First-principles data

| Crystal | Case | Theory | Remark | Difference in gas-referenced transition-state energy between the covered and clean surfaces (covered − clean) [eV] |
|---|---|---|---|---|
| the reaction Ru(Me-amd)2(CO)2* + H* → Ru(Me-amd)(CO)2* + HMe-amd* on Ru(0001) precovered with 5.0 H per nm² | 1.59 nm² cell, HMe-amd: N,N'-dimethylacetamidine, Me-amd: N,N'-dimethylacetamidinate | optB88-vdW//rev-vdW-DF2 | the same calculation in rev-vdW-DF2 missed its lab check on clean surfaces' barriers; the saddle has no imaginary mode on a rigid slab; the search may have missed a lower arrangement of the layer; the clean surface's value is doubtful; the barrier may be too low, as DFT didn't follow the whole path; DFT didn't follow the whole path; the clean surface's cell may differ in width | -0.09 |
| CH3OH* → CH2OH* + H* on Mo(110) precovered with 10.7 F/nm² | 1.12 nm² cell | r2SCAN+rVV10//rev-vdW-DF2 | the same calculation in rev-vdW-DF2 missed its lab check on clean surfaces' barriers; the layer has a lower arrangement that the search missed; the barrier may be too high, as the path starts above the reactants' lowest state; counts from the reactant's rearranged layer; the top may be too high, as its layer is in a higher form than the reactant's | 0.07 |